First-principles data

Q: What does DFT-PBEsol give for Sc_Y in alpha-yttrium dicarbide (1/8 substitution)?
A: The electronic DOS in a window of about ±0.4 eV centered on the Fermi energy is 0.264 states/eV per atom.

Q: What does DFT-r2SCAN give for BaAl4 in I4/mmm?
A: The electronic DOS in a window of about ±0.4 eV centered on the Fermi energy is 0.238 states/eV per atom.